Simulation summary

indium selenide (InSe) (R3m), sheet, 2L
functional: PBE+D3(BJ)
cleaving energy: 0.31 J m⁻²

MoWS2Te2 (Cm), sheet, number of layers: 1
functional: PET-OMat-S+D3(BJ) (machine-learned potential)
cleaving energy: 0.52 J m⁻²

TaSnSe4 (P2/m), sheet, 1 layer
functional: r2SCAN+rVV10
cleaving energy: 0.31 J m⁻²

Bi3SbTe6 (Pm), sheet, number of layers: 1
functional: PBE+D3(BJ)
cleaving energy: 0.45 J m⁻²

MoSTe (Cm), sheet, number of layers: 1
functional: PBE+D3(BJ)
cleaving energy: 0.52 J m⁻²

orthorhombic SiP, sheet, number of layers: 1
functional: PBE+D3(BJ)
cleaving energy: 0.36 J m⁻²

2H-SnS2 (P-3m1), sheet, 3 layers
functional: PET-OMat-S+D3(BJ) (machine-learned potential)
cleaving energy: 0.33 J m⁻²

Bi2Sb2Se3Te3 (Pm), sheet, 2L
functional: PBE+D3(BJ)
cleaving energy: 0.43 J m⁻²

α-SnO (P4/nmm), sheet, 2L
functional: LDA
cleaving energy: 0.57 J m⁻²

indium sulfide (InS) (P63/mmc), sheet, 3L
functional: vdW-DF-C09
cleaving energy: 0.39 J m⁻²

Mo2S3Te (Cm), sheet, 2L
functional: PBE+D3(BJ)
cleaving energy: 0.56 J m⁻²

Mo2S3Se (C2/m), sheet, 1 layer
functional: PBE+D3(BJ)
cleaving energy: 0.53 J m⁻²